DFT results

indium hafnium sulfide InHf4S8 in R-3m, no. 166; r2SCAN; formation energy -1.64 eV/atom
tin dichloride difluoride in I4_1/a, no. 88; r2SCAN; volume 25.2 Å³/atom
W2SeS3 in Cmce, no. 64; HSE06; calculated band gap 1.53 eV
ZrVSi in P4/nmm, (001) surface; PBEsol; surface energy 2.21 J/m2
Li2CuAlSiS5 in C222_1, no. 20; HSE06; calculated least direct gap 2.91 eV; density 2.55 g/cm³
Li4Sr3Si2N6 in C2/m; r2SCAN; formation energy -1.07 eV/atom
Heusler Pd2HfAl in Fm-3m, (110) surface, sites: 1; RPA, on RPBE's structures; adsorption energy of H in the RPA -0.42 eV
K12(AsO5)(AsO4)3 in P1, no. 1; r2SCAN+rVV10; depth of the self-trapped hole's level 2.89 eV; hole self-trapping energy 1.44 eV
LaMgBePN4 in P1, no. 1, gap: HSE06, wavelength: 589, thickness: 500; r2SCAN with independent particles and HSE06's gap, where absorption reaches 1 per μm (remark: by direct transitions alone, 0.24 eV above the indirect gap); photon energy at which absorption reaches 1 per μm 3.96 eV
calcium magnesium chloride CaMgCl4 in I4_1/a, no. 88; r2SCAN+rVV10; formation energy -2.47 eV/atom
strontium ruthenium antimonide SrRu2Sb2 in I4/mmm, no. 139; r2SCAN; formation energy -0.51 eV/atom
potassium silver phosphide K2AgP in Cmcm, no. 63, neutral vacant Ag site (VAg); r2SCAN+rVV10; change of the net moment by a vacancy 1 μB
nickel aluminum silicide Ni9Al6Si10 in Imm2, no. 44, neutral vacant Ni site (VNi), Ni-rich; r2SCAN; formation energy 0.23 eV
(10-2)-oriented barium disilicate surface in P2_1/c, no. 14; r2SCAN; surface energy 0.86 J/m2
CsHf4N5 in P21/m; r2SCAN+rVV10; magnetic moment 0.00 μB/atom
Ta4Ni3P4 in Pm, interstitial He; r2SCAN (remark: in a cell of 22 atoms); binding energy of one added He atom -2.29 eV; volume that one added He atom takes up 4.5 Å³